Calculated properties

3R beta-CuSCN (R3m, no. 160), electron self-trapping | r2SCAN | stabilisation energy of the self-trapped state 0.71 eV | energy level below the conduction band minimum 1.95 eV | lattice distortion energy 1.24 eV | activation energy for hopping 0.46 eV
geikielite (MgTiO3) (R-3), N on O's site, in the growth that favours it most | r2SCAN with HSE06 band edges | E_form (E_F at midgap) 2.30 eV
SrAu2Sn2 (P4/nmm), (001) surface, ending in Au over 2 Sn | r2SCAN | WF 4.59 eV
monoclinic ZrO2, diffusion of interstitial silicon, +4 charge state | HSE06 | migration energy in the (1 0 0) plane 2.36 eV
YNiP (P63/mmc), (0001) surface, ending in half a plane of Y over NiP | r2SCAN | surface energy σ 1.95 J m⁻²
SrSn3Se4(010) slab (Cmmm, no. 65), Sn2Se2-terminated, with SrSnSe2 beneath | r2SCAN+rVV10 | WF 4.45 eV
GaAlP2 (I-42d), (101) surface, ending in half a plane of P over Ga, P and Al | r2SCAN | P surface-atom displacement along the outward normal, referenced to the slab center -0.30 angstrom
stannite Cu2CdSiTe4, nitrogen dopant on a tellurium site | r2SCAN+rVV10 with HSE06 band edges | E(0/-) - E_VBM 0.04 eV | E_CBM - E(0/-) 1.25 eV